Simulation summary

lithium copper titanium telluride (LiCu3TiTe4) [P-43m] by DFT (r2SCAN) → shear modulus 17 GPa, Young's modulus E 45 GPa
GeSn3Te4 [Pm-3m] by r²SCAN+rVV10 → shear modulus 34 GPa, Young's modulus E 83 GPa